DFT results

compound & space group & case & theory & remark & result \\
\hline
Rh3Sn7 & Im-3m, #229 & - & HSE & - & electronic density of states near the Fermi level (within about 0.4 eV) 0.290 states/eV per atom \\
Ti2ZnAl3(100) surface & Cmmm, #65 & d_slab = 3.8 Å & HSE & - & WF 4.11 eV \\
Ba2Mg4AgAuSi2 & Amm2, #38 & - & optB86b-vdW & doubtful: it includes the strain energy of another functional's geometry & formation energy per atom -0.43 eV per atom \\
TiPt2Cu(100) surface & I4/mmm, #139 & d_slab = 5.8 Å & r²SCAN & - & surface formation energy 2.51 J m⁻² \\
LiSb3O4Cl2 & Amm2, #38 & - & SevenNet-0 (machine-learned potential) & - & formation energy per atom -1.44 eV per atom \\
Pt4CoCuAl6 & I4/mmm, #139 & - & r²SCAN & - & density 10.79 g/cm^3; ⟨d_NN⟩ 2.571 Å; lattice constant a 4.310 Å; length of lattice vector c 17.63 Å; average bond length from Co to its 8 closest atoms 2.547 Å; average bond length from Cu to its 8 closest atoms 2.547 Å \\
CdMg2O3 & Cmc21, #36 & - & PBEsol+D3 & doubtful: it includes the strain energy of another functional's geometry & formation energy per atom -2.13 eV per atom \\
IrPd5 & P-6m2 & (11-20) surface, 5.5 Å film & GGA-PBEsol & - & surface formation energy 2.13 J m⁻² \\
Ga4AlSb5 & I-4m2, #119 & Ge_Sb (site 1 of 3), site fraction 1/15 & LDA & - & computed E_LUMO − E_HOMO 0.000 eV \\
PtZnIn & - & (110)-oriented film, t ≈ 11 Å, outermost In atoms replaced with Sn & HSE & - & WF 4.41 eV \\
SiSe (silicon monoselenide) & Cmc21, #36 & two-dimensional (2D) nanosheet, 1 ML & LDA & - & ionization energy 4.72 eV \\
Ba2CuGeSi2 & Fmmm, #69 & neutral Vac_Ba (next to 2 Cu, 2 Ge and 8 Si), 24-atom supercell, referenced to the pure elements & MS-B86bl & doubtful: it includes the strain energy of another functional's geometry & formation energy 3.20 eV \\
TiTa & P4/nmm & (001) surface, 6.4 Å film & r²SCAN+rVV10 & - & electronic density of states near the Fermi level (within about 0.2 eV) 1.073 states/eV per atom \\
W4Mo & I4/m, #87 & - & r²SCAN & - & electronic density of states near the Fermi level (within about 0.2 eV) 0.435 states/eV per atom \\
MoCo2Ni & I4/mmm & neutral Mo vacancy, 32-atom cell, from the pure elements & MS1 & doubtful: it includes the strain energy of another functional's geometry & formation energy 1.18 eV \\
Mg2HgZnSeS3 & Cm, #8 & - & HSE & - & computed band gap 2.56 eV \\
LiVF6 & C2/m, #12 & neutral He_i, 32-atom supercell & MN12-L & - & computed largest eigenvalue gap in the neighborhood of the Fermi level 3.807 eV; computed E_LUMO − E_HOMO 3.807 eV \\
La2Ni3RhGe4 & C222 & Bi substituting for Ge (site 1 of 3), 1 in 12 & r²SCAN & - & electronic density of states near the Fermi level (within about 0.4 eV) 0.618 states/eV per atom \\
BaPdCuGa2 & Cmme, #67 & Ni_Pd, site fraction 1/6 & r²SCAN & - & electronic density of states near the Fermi level (within about 0.4 eV) 0.484 states/eV per atom \\
CsCaInBr6(11-20) surface & P312, #149 & d_slab = 10.8 Å & PET-OMat-S (machine-learned potential) & - & surface formation energy 0.11 J m⁻² \\
Cs2PbBr4 & C2/m & - & GGA-PBEsol & - & computed min. direct gap 2.908 eV \\
Sn5Se5S(010) surface & C2/m, #12 & d_slab = 8.7 Å & GGA-PBEsol & - & electronic density of states near the Fermi level (within about 0.2 eV) 0.446 states/eV per atom \\
Ga8Al3(100) surface & C2/m, #12 & d_slab = 8.5 Å & LDA & doubtful: the cells may differ in a second way, such as a distortion that only some of them made, so their differences needn't come from the stated change & electronic density of states near the Fermi level (within about 0.2 eV) 0.343 states/eV per atom \\
InGaS2 & I4/mcm, #140 & Si_Ga, site fraction 1/8 & r²SCAN+D4 & - & electronic density of states near the Fermi level (within about 0.4 eV) 0.049 states/eV per atom \\